* InNbO4 (indium niobate) [No. 13]: DFT-r2SCAN effective hole mass along a direction tilted 13° from the normal to the a–b plane 2.1 mₑ, effective hole mass along a direction 13° from the a axis 2.9 mₑ, hole eff. mass (b direction) 3.1 mₑ
* ZrSe2I2 [No. 12]: r2SCAN+rVV10 valence-band hole effective mass at an angle of 9° to the reciprocal axis a* 1.3 mₑ, hole mass 9° off the c-axis 2.5 mₑ, hole eff. mass (b direction) 5.3 mₑ
* Ag2FeBr4 [I-42m]: r2SCAN+U+rVV10 m* of holes parallel to the (001) plane 1.3 mₑ
* Sr2LaBiO6 [No. 12]: DFT-r2SCAN effective hole mass along a direction tilted 10° from the normal to the a–b plane 1.4 mₑ, hole eff. mass (b direction) 1.8 mₑ, effective hole mass along a direction 10° from the a axis 3.5 mₑ
* Cs2Ag2ZrS4 [No. 132]: r2SCAN+rVV10 m* of holes parallel to the (001) plane 0.61 mₑ, hole effective mass along the c axis 3.3 mₑ
* Li4GeO4 (lithium orthogermanate) [No. 63]: DFT-r2SCAN hole effective mass along the c axis 1.6 mₑ, hole effective mass along a 7.1 mₑ, hole eff. mass (b direction) 8.1 mₑ
* Li2VF6 [No. 136]: r2SCAN+U hole effective mass along the c axis 36 mₑ
* LiCrW2O8 [No. 15]: r2SCAN+U effective hole mass along a direction tilted 9° from the normal to the a–b plane 4.6 mₑ, effective hole mass along a direction 9° from the a axis 24 mₑ, hole eff. mass (b direction) 37 mₑ